Computed values

When ZrP2S6 (P42/m) is calculated with r2SCAN, the strongest IR peak position is 602 cm-1, the integrated IR intensity (strongest peak) is 946 km/mol, the total IR intensity is 3230 km/mol and the maximum polar-mode LO frequency ω_LO is 629 cm-1.

We ran r2SCAN on Ba3GeO5 (P-43m) and found that its strongest IR peak position is 695 cm-1, its integrated IR intensity (strongest peak) is 1879 km/mol, its total IR intensity is 5440 km/mol and its maximum polar-mode LO frequency ω_LO is 742 cm-1.